First-principles data

MoSe₂, 2D form, in-plane strain: -1%, biaxial by LAK → E_strain 3.051 meV atom⁻¹, average in-plane stress σ2D (+ tensile, − compressive) -1.422 N/m
InAlO₃ (Imma, orthorhombic) by MACE-MPA-0 (machine-learned potential) → isotropic shear modulus μ (Hill approximation) 93.54 GPa, VRH Young's modulus 238.9 GPa, Poisson's ratio (Voigt–Reuss–Hill average) 0.277, longitudinal acoustic velocity (polycrystalline average) 7.039 km s⁻¹, S-wave velocity of the polycrystalline material 3.908 km s⁻¹, elastic-constant Debye temperature TD 595.8 K
NiCu₂Al (P2/m, monoclinic), (001) in-plane biaxial strain of -1% by PBE (remark: doubtful) → average in-plane stress (σxx + σyy)/2 (tensile > 0) -3.146 GPa
MnP-type VS by PET-MAD-S 1.6 (machine-learned potential) → enthalpy of formation -1.06 eV atom⁻¹ [measured: VS (phase not stated): formation enthalpy = -188 kJ/mol (298 K)]
4H-Ge, starting from the P63/mmc structure by Tersoff (force field) → bulk modulus B0 76 GPa [measured: Ge (phase not stated): bulk modulus = 77 GPa (powder, from equation-of-state fit, energy-dispersive X-ray diffraction)]
Tm₂Cr₃Ir₉As₇ (P-6, hexagonal) by PBE → unit cell dimension a 10.01 Å, c-axis lattice parameter 3.914 Å
TiSiO₄ (Cmmm, orthorhombic) by LDA → bulk modulus B0 277 GPa
LiBiO2 (P-6m2) by SevenNet-0+D3(BJ) (machine-learned potential) → lowest zone-center optical phonon frequency (negative if imaginary) -58.65 cm^-1